Simulation summary

| Formula | Symmetry | Theory | Remark | Surface energy [J/m2] |
|---|---|---|---|---|
| In27Bi25O(001) slab | P1 | r²SCAN+rVV10 | - | 0.3 |
| Bi8In3IrTa3SbO28(101) slab | P1 | r²SCAN | may be polar | 0.9 |